DFT results

- orthorhombic Ba7Y3S2 in No. 65: MACE-MPA-0 (machine-learned potential) formation energy -0.4 eV/atom
- triclinic C17Fe5PtO16 in No. 2: rVV10 V/N 14 Å3/atom